Calculated properties

[r²SCAN] crystalline HfTaN2/a-Al2O3, with 7 interfacial O atoms per nm² (remark: a learned potential made the glass; this method failed its lab check): gate electrode EWF = 4.873 eV
[r²SCAN] crystalline Nb3TaN4 on amorphous ZrO2 with 2 O/nm² between them (remark: a learned potential made the glass; this method failed its lab check): gate electrode EWF = 4.207 eV
[r²SCAN] RuW on amorphous SiO2 (remark: a learned potential made the glass): gate electrode EWF = 4.113 eV, vacuum work function of the separated metal slab = 4.333 eV, work of separation with slabs frozen at the interface geometry = 1.164 J m-2
[r²SCAN] Cu3Al/a-SiO2 (remark: a learned potential made the glass): gate electrode EWF = 4.062 eV, vacuum work function of the separated metal slab = 4.445 eV, work of separation with slabs frozen at the interface geometry = 0.345 J m-2